Simulation summary

At the LC-ωPBE-D3(BJ)/SMD//B3LYP-D4 with no outer waters level, the aqueous conversion of [Ni(C2O4)(OH)(H2O)3]⁻ (octahedral, triplet, ligand bound by 2 carboxyl O) to [Ni(C2O4)(OH)(H2O)4]⁻ (octahedral, triplet, ligand bound by 1 carboxyl O) (balanced by liquid water; ligand, in any protonation state: oxalate) (remark: not checked against measurements) shows a standard Gibbs energy change (ΔG°, 25 °C) of 43.0 kJ/mol.

At the ωB97M-V/SMD//B3LYP-D4 level, the first transition state in the aqueous oxidation of the Ge-Si bond of GeH2(OH)-SiH3 (a cluster model of SiGe) by H2O2 (3 further explicit waters, etchant at 1 mol/L, multistep oxidation; at this point: Si-O forms and 2 H transfers) shows a Ge–Si(leaving group) Wiberg bond index of 0.93, a partial charge on the central Ge from IAO population analysis of 0.59 e and a net atomic charge of the leaving Si from IAO population analysis of 0.51 e.

At the LAK + Landauer transport level, the asymmetric 40.5° grain boundary (5 -14 3)/(-5 -13 6) (Σ23) in fcc Rh (remark: the same calculation in r2SCAN missed its lab check) shows an area-specific resistance of 0.411 fΩ m², a mean electron reflectance with the (5 -14 3) grain as the incident side of 49.6 %, a mean electron reflectance with the (-5 -13 6) grain as the incident side of 49.0 % and a Landauer G/A of 1.199 ×10¹⁵ S/m².

At the DFT (r2SCAN) level, interstitial Ar in HfO2 [Pca21] shows a distance between Ar and its nearest neighbor Hf in the +4 charge state of 2.44 Å, a distance between Ar and its nearest neighbor Hf in the 0 charge state of 2.39 Å, a distance between Ar and its nearest neighbor O in the -1 charge state of 2.41 Å and a distance between Ar and its nearest neighbor O in the -2 charge state of 2.40 Å.